## Mo₂S₂SeTe (Cm, #8), nanosheet, 2 monolayers
HSEsol results
calculated smallest direct gap: 1.326 eV

## Cd₃MgTe₅Zn (R3m, #160), (112̄0) surface, 4.5 Å slab
r²SCAN results
calculated smallest direct gap: 2.619 eV